With r2SCAN+SOC, we obtain for silver indium selenide (Pna2_1, no. 33) a r2SCAN band gap with spin-orbit coupling of 0.48 eV. As measured, AgInSe2 (chalcopyrite, I-42d) has a band gap of 1.2 eV (298 K).